Task: estimate the RPBE ΔSCF on r²SCAN+rVV10 geometries result for a surface Ru atom (bonded to 6 Al and 4 Ru, and to C and O of the adsorbate; 0.1 Å above the adsorbate-free surface's top heavy atom) beside intact adsorbed HCOOH on bare RuAl(110) (coverage 1.00 per nm²) (remark: its lab check passed, but had no case like this; its calibration, in a metal, may not carry over; at best metastable, as a reacted form is lower).
Answer: ruthenium 3d5/2 electron binding energy below the Fermi level after calibration against a single experimental peak 279.18 eV

Q: What does PBEsol ΔSCF on r²SCAN+rVV10 geometries give for a surface Ru atom (bonded to 9 Ru, and to S of the adsorbate; 1.2 Å below the adsorbate-free surface's top heavy atom) beside intact adsorbed thiophene on Ru(0001) with one hcp-bound O atom per four top-layer Ru atoms (2×2 periodicity) (θ = 0.99 nm⁻²) (remark: its lab check passed, but had no case like this; partly dissociated, with a bond stretched by over 18%; a bond of the surface opens)?
A: The ruthenium 3d5/2 electron binding energy below the Fermi level after calibration against a single experimental peak is 279.87 eV and the Ru 3d5/2 core-level shift with respect to the substrate line is -0.13 eV.